First-principles data

Formula & Symmetry & Theory & Result \\
\hline
ScPt2Sn & P63/mmc & r2SCAN meta-GGA & distance between the nearest platinum and tin atoms 2.69 Å; distance between the nearest scandium and platinum atoms 2.92 Å \\
Cs$_{11}$K$_{3}$ & Immm, #71 & r2SCAN meta-GGA & smallest potassium–potassium separation d$_{min}$ 4.68 Å; smallest cesium–cesium separation d$_{min}$ 4.76 Å; distance between the nearest cesium and potassium atoms 5.04 Å \\
Nb4ZnSnC2 & P-6m2 & r2SCAN meta-GGA & distance between the nearest niobium and carbon atoms 2.17 Å; distance between the nearest niobium and zinc atoms 2.86 Å; distance between the nearest niobium and tin atoms 2.97 Å \\
Ca$_{2}$LaMoO$_{6}$ & P$\bar{1}$, #2 & r2SCAN+U & distance between the nearest molybdenum and oxygen atoms 1.92 Å; distance between the nearest calcium and oxygen atoms 2.28 Å; distance between the nearest lanthanum and oxygen atoms 2.40 Å \\